Formula & Space group & System & Theory & Remark & Result \\
\hline
amorphous HfO₂ (6.7 F nm⁻²) & - & reaction Hf* + 4 F* + 3 HI(g) → Hf vacancy + HfFI3(g) + 3 HF(g) at a top Hf atom (originally bonded to 5 F and 1 O), 1.19 nm² cell & r2SCAN+rVV10 & this method missed its lab check on which materials etch; one patch of a glass that a learned potential made; the surface is metastable, as it has a lower form & overall reaction energy per atom removed 5.29 eV \\
amorphous Ga₂O₃ & - & O atom (neighbours Ga at 1.82 Å (which has 4 O), Ga at 1.91 Å (5 O), Ga at 1.93 Å (5 O); 2.64 Å from the defect) at an O vacancy (charge +2; the missing O was bonded to 3 Ga; nearest metals Ga at 2.6 Å, Ga at 2.8 Å, Ga at 2.8 Å, Ga at 3.0 Å and Ga at 3.2 Å) & r2SCAN with a full core hole & such values missed their lab check; a learned potential made the glass & shift of the onset of the O K-edge absorption (relative to the same atom without the defect) -0.38 eV; shift of the centroid of the O K-edge absorption (relative to the same atom without the defect) -0.35 eV \\
CCl₂I + H channel of gas-phase CHCl₂I dissociation & - & - & B2GP-PLYP-D3(BJ)//ωB97X-D3(BJ) & not checked against measurements & bond dissociation energy at 0 K 3.82 eV \\
H:Si₀.₅Ge₀.₅(100)-2×1 with both atoms of every dimer singly H-terminated & - & band of the rock of CH3 bonded to N (the 2nd highest in wavenumber of 3 such; 3 modes per cell) at the reacting site after the step Si-H* + Hf(NMe2)4 → Si-Hf(NMe2)3* + HNMe2, 1.2 nm² cell & PBEsol & not checked against measurements; one random arrangement of the alloy; the product may have lower forms & infrared intensity (per cell, field normal to the surface) 4.1 km/mol \\
tantalum disilicide & P6₂22, no. 180 & vacancy-mediated lithium diffusion, on Si's site, paired with a vacancy of Si & r2SCAN & not checked against measurements; a lower, disordered structure isn't counted & solute-vacancy binding energy (positive if they attract) -0.12 eV \\
CH₃CH₂CH₃* → CH₃CH₂CH₂* + H* on Co/Si-terminated CoSi(100) & - & - & r2SCAN+rVV10//rev-vdW-DF2 & not checked against measurements; the slab's lower magnetic state isn't used & reaction energy (each species adsorbed separately) -0.04 eV \\
amorphous In-Ga-Zn oxide (In:Ga:Zn = 3:1:1) & - & O atom (of a hydroxyl; neighbours In at 2.18 Å (which has 6 O), In at 2.30 Å (6 O), In at 2.42 Å (5 O); H at 0.972 Å; 0.97 Å from the defect) at interstitial H (charge -1; as a hydroxyl; nearest metals In at 2.7 Å, In at 2.8 Å, In at 2.9 Å, In at 3.0 Å and Zn at 3.1 Å) & HSE06 ΔSCF on r2SCAN geometries & a learned potential made the glass; metals trap two of the electrons, and in HSE06 such forms are almost never as stable as charge +1; includes a lasting rearrangement of the glass; without the cell's charged background, about 0.2 eV higher per unit of positive charge & core-level O 1s binding-energy shift (relative to its element's mean in the defect-free film) 0.84 eV \\
a-InGaZnO₄ (cooling rate 270 K/ps) & - & H atom (neighbours Ga at 1.79 Å (which has 4 O), In at 1.94 Å (4 O); nearest O at 2.53 and 2.64 Å) at an O vacancy holding one H (charge +1; as H on metal; the missing O was bonded to 2 In and 1 Ga; nearest metals Ga at 1.5 Å, In at 2.2 Å, In at 2.7 Å, Ga at 3.5 Å and Ga at 3.6 Å) & LAK on r2SCAN geometries & such values missed their lab check, which had only other elements; a learned potential made the glass & quadrupole coupling C_Q of ²H 0.059 MHz; field-gradient asymmetry η 0.18 \\
single Mo adatom on one layer of pseudomorphic Ir on Cu(111) & - & - & r2SCAN+rVV10 & the added element's arrangement is assumed & distance to the nearest Ir atom (at the easiest hop's saddle) 2.35 Å; height above the clean surface's outermost atom (at the easiest hop's saddle) 2.10 Å; Bader charge (at the easiest hop's saddle) 0.86 e; magnitude of its Hirshfeld spin moment (at the easiest hop's saddle) 0.00 μB \\
the gas-phase dissociative ionization e⁻ + RuCl(CO)3 → Ru(CO)3⁺ + Cl + 2 e⁻ & - & - & r2SCAN-D4//ωB97X-D3(BJ) & not checked against measurements & thermochemical threshold energy at 0 K 11.18 eV \\
[Mn(OH)₄]²⁻(aq) & - & tetrahedral, sextet & B3LYP-D4/C-PCM with 12 explicit outer waters & - & mean bond length from Mn to hydroxide 2.068 Å; mean number of hydrogen bonds donated to the outer waters 3.5; mean number of hydrogen bonds accepted from the outer waters 8 \\
hydroxylated α-cristobalite SiO₂(101) (single silanols, 4.9 OH/nm²) & - & band of the antisymmetric Si-Cl stretch of Cl bonded to Si (2 modes per cell) at the reacting site after the step O-H* + Si(nPr)Cl3 → O-SiCl3* + C3H8, 1.6 nm² cell & PBEsol & not checked against measurements; the product may have lower forms; rough, from few k-points & infrared intensity (per cell, summed over both in-plane directions) 370 km/mol \\
amorphous multicomponent oxide with In, Ga and Zn cations in a mole ratio of 1:1:2 & - & O vacancy (charge +1; the missing O was bonded to 1 In and 2 Zn; nearest metals Zn at 2.0 Å, Zn at 2.3 Å, In at 2.3 Å, Ga at 3.3 Å and Ga at 3.5 Å) & r2SCAN & not checked against measurements; a learned potential made the glass; it may ionize in a larger cell; this form is never the stable one in HSE06 & standard deviation of the whole ESR pattern from In, Ga and H hyperfine splittings 236.6 mT; standard deviation of the whole ESR pattern from In, Ga and H hyperfine splittings (without the nucleus that adds most) 36.4 mT; participation ratio of the spin (as a share of a cell of about 160 atoms) 0.104 \\
gaseous Co(NH2)(chd)⁺ & - & quartet, cation of: amido(1,3-cyclohexadiene)cobalt & ωB97X-D3(BJ) & a ground state's spin is unsure & zero-point energy 4.082 eV \\
NH2NH adsorbed on Ru(0001) precovered with 1.9 chd per nm² & - & 1.59 nm² cell, chd: 1,3-cyclohexadiene & rev-vdW-DF2 & - & shortest bond from adsorbate N to surface Ru 2.12 Å; N-H bond length within the adsorbate 1.03 Å; N-N bond length within the adsorbate 1.45 Å \\
reaction Ti(CH3)2Cp2(g) + 2 SiH4(g) → TiSi2(s) + 6 C2H4(g) & - & - & rev-vdW-DF2 & this method missed its lab check, putting depositions too far uphill & electronic reaction energy 0.59 eV; reaction free energy with each gas at 1 bar (200 °C) -1.46 eV; reaction free energy with each gas at 1 bar (300 °C) -1.96 eV; reaction free energy with each gas at 1 bar (400 °C) -2.45 eV \\
Ti substituting for Cu at the (112)[1-10] symmetric tilt grain boundary in θ-CuAl2 & - & one solute atom per 0.83 nm² & r2SCAN & not checked against measurements; the fracture surfaces are metastable & Rice-Wang change in the work of separation per solute atom (negative if embrittling) (solute left where the cleavage finds it) 0.61 eV; change in the work of separation per area (solute left where the cleavage finds it) 0.12 J/m²; free-surface segregation energy from a substitutional site in bulk CuAl2 (negative if bound) (solute left where the cleavage finds it) -0.83 eV \\
tBuNH2 adsorbed on bare Rh(111) & - & coverage 1.01 per nm², intact & vdW-DF2 & the same calculation in r2SCAN+rVV10 missed its lab check & adsorption energy (negative if bound) -1.09 eV \\
the reaction Ni(EtCp)2* → Ni(EtCp)* + (EtCp)* on Al/Ni-terminated NiAl(110) & - & - & rev-vdW-DF2 & this method puts whole depositions too far uphill & reaction energy (each species adsorbed separately) -1.71 eV \\
HN(CH₃)₂ adsorbed on Si-terminated PtSi(011) (axes b < a < c) & - & - & rev-vdW-DF2 & - & shortest bond from adsorbate N to surface Si 1.95 Å; C-N bond length within the adsorbate 1.49 Å \\
gas-phase reaction RhCp(CO)(PH3) → RhCp(PH3) + CO & - & - & PBE0-D3(BJ) & - & Rh-C distance to the leaving ligand in the reactant 1.823 Å; total Wiberg-Mayer bond order to the leaving ligand 1.13; relaxed force constant of the bond that breaks 367 N/m; Bader charge on the leaving ligand in the reactant -0.22 e; electronic dissociation energy to unrelaxed fragments 272 kJ/mol \\
4H-SiC & P63mc & Co on Si's site, 4H polytype, charge -2, spin 3/2, on the hexagonal site of Si, about C3v symmetry, nucleus: C with 3 Si at 1.82 to 1.83 Å and 1 Co at 2.02 Å, 2.02 Å from the atom with the most spin, mean of 3 alike & HSE06 & - & isotropic ¹³C hyperfine coupling a -0.52 MHz; axial ¹³C hyperfine coupling b (A∥ = a + 2b) 1.96 MHz; net spin on the atom (in its Voronoi cell) 0.052 electrons; net p spin on the atom (in its PAW sphere) 0.016 electrons \\
amorphous In-Ga-Zn oxide (In:Ga:Zn = 1:3:2) & - & O atom (bonded to 2 Ga and 1 Zn; 3.72 Å from the defect) at an O vacancy (charge +2; the missing O was bonded to 1 In and 2 Ga; nearest metals Ga at 2.2 Å, In at 2.6 Å, Ga at 3.0 Å, Zn at 3.4 Å and In at 3.5 Å) & r2SCAN & such values missed their lab check; a learned potential made the glass; includes a lasting rearrangement of the glass & quadrupole coupling C_Q of ¹⁷O 5.11 MHz; field-gradient asymmetry η 0.29 \\
InAs (F-43m) with 6.25% of the In atoms replaced by Sc (1.1×10²¹ cm⁻³) & - & periodic array of neutral dopants, at the undoped r2SCAN+rVV10 lattice, no spin-orbit coupling & r2SCAN & not checked against measurements & dopant scattering potential for electrons (rms matrix element times cell volume, between states 1.03 Å⁻¹ apart and 1.19 eV from the band edge) 93 eV Å³ \\
gas-phase ion-pair formation e⁻ + NiCp2 → NiCp⁺ + Cp⁻ + e⁻ & - & - & ωB97M-V//ωB97X-D3(BJ) & not checked against measurements & thermochemical threshold energy at 0 K 8.52 eV \\
ordered GeSe₀.₇₅S₀.₂₅ & P1̄, no. 2 & zirconium substituting for germanium, an ordered alloy, on the 2i site with 1 S + 2 Se neighbours at a mean 2.53 Å & r2SCAN+rVV10 with HSE06 band edges & a lower state may be missing & zero phonon line (electron capture at charge +2) 0.90 eV; relaxation energy (electron capture at charge +2) 0.17 eV; mean phonon energy (electron capture at charge +2) 19 meV; lower bound on the Huang Rhys factor (electron capture at charge +2) 8.9; classical barrier to nonradiative capture (electron capture at charge +2) 0.75 eV; emission width at 300 K (electron capture at charge +2) 0.23 eV \\
amorphous In-Zn oxide (In:Zn = 2:1) & - & In atom (bonded to 5 O; 2.52 Å from the defect) at interstitial H (charge -1; as a hydroxyl; nearest metals In at 2.3 Å, Zn at 2.3 Å, In at 2.4 Å, In at 2.5 Å and In at 2.9 Å) & HSE06 on r2SCAN geometries & such values missed their lab check, which had only other elements; a learned potential made the glass; it may ionize in a larger cell; metals trap two of the electrons, and in HSE06 such forms are almost never as stable as charge +1; includes a lasting rearrangement of the glass & quadrupole coupling C_Q of ¹¹⁵In -213 MHz \\
gaseous SiCl2(SMe) & - & name: dichloro(methanethiolato)silicon & CCSD(T)//ωB97X-D3(BJ) & not checked against measurements & vertical ionization energy 8.25 eV; adiabatic ionization energy 7.08 eV; vertical electron affinity 1.67 eV; adiabatic electron affinity 2.64 eV; anion vertical detachment energy 3.49 eV \\
isolated Ti atom on TiN(111) capped with a complete layer of O on the lattice sites of the next N layer & - & - & RPBE & the same calculation in r2SCAN+rVV10 missed its lab check on barriers; an idealized termination & hopping diffusion barrier in the easiest direction 1.261 eV \\
one Ca atom on free-standing graphene with a divacancy & - & - & RPBE on r2SCAN+rVV10 geometries & the same calculation in r2SCAN+rVV10 missed its lab check & binding energy (at its deepest site, against the free atom, positive if bound) 2.31 eV; energy relative to the free atom (at the transition state for passing through) 1.20 eV; energy relative to an adatom on the pristine sheet (at its deepest site) -1.96 eV; energy relative to an adatom on the pristine sheet (at the transition state for passing through) 1.55 eV \\
Ru2Si & Pnma & 0.2 at.% excess Ru & r2SCAN + dilute-defect thermodynamics & this method missed its lab check on diffusion in compounds; a lower path may exist & effective activation energy at 300 °C of diffusion by the Ru antisite-vacancy pair, formation plus migration (along c) 5.15 eV; effective activation energy at 300 °C of diffusion by the Si antisite-vacancy pair, formation plus migration (along c) 5.16 eV; effective activation energy at 300 °C of diffusion by the divacancy, formation plus migration (along c) 5.25 eV; effective activation energy at 300 °C of diffusion by the Si interstitial, formation plus migration (along c) 4.61 eV \\
bare Si(001)-2×1 surface & - & reaction BH3(g) → BH2* + H* (dissociative adsorption) at facing atoms of two dimer rows (bare Si and bare Si), 2.36 nm² cell & rev-vdW-DF2//r2SCAN+rVV10 & r2SCAN+rVV10 missed its lab check on barriers; the path was followed in a higher electronic state & activation barrier (from the adsorbed state) 0.55 eV; transition-state energy (relative to the separated reactants) -0.75 eV; reverse barrier 1.43 eV \\